First-principles data

Formula, System, Functional, Remark, Electrostatic potential step at p = 3×10¹³ cm⁻² [mV], Electrostatic potential step at p = 1×10¹³ cm⁻² [mV], Electrostatic potential step at p = 0.3×10¹³ cm⁻² [mV], Potential jump at n = p = 0 [mV], out-of-plane potential step at electron sheet concentration ns = 0.3×10¹³ cm⁻² [mV], out-of-plane potential step at electron sheet concentration ns = 1×10¹³ cm⁻² [mV]
antiparallel bilayer HfSe₂ with AbC AcB stacking, "sites labeled bottom to top, uppercase for anions, carriers induced equally by top and bottom gates, Fermi-Dirac occupations at 300 K, frozen geometry, potential in the vacuum above minus that below, each extrapolated to midway between the highest and lowest atoms", LDA, the same calculation in r2SCAN+rVV10 missed its lab check, 63.6, 79.0, 97.8, 106.2, 90.9, 60.2
a parallel bilayer of MoSe2 on WSe2 in AbA CaC stacking, "sites lettered from the bottom, anions in capitals, strained to a common lattice, doped by two symmetric gates, carriers at 300 K, atoms held fixed, steps are vacuum above minus below, each extrapolated to the plane midway between the outermost atoms", LDA, the same calculation in r2SCAN+rVV10 missed its lab check, -13.4, 10.8, 19.1, 22.6, 11.7, -12.2